With r2SCAN meta-GGA, we obtain for recoil-free γ-ray resonance absorption by tin-119 in La2Ag3Sn6 in Cmcm, #63 an average isomer shift relative to CaSnO3 or SnO2 of 2.07 mm/s.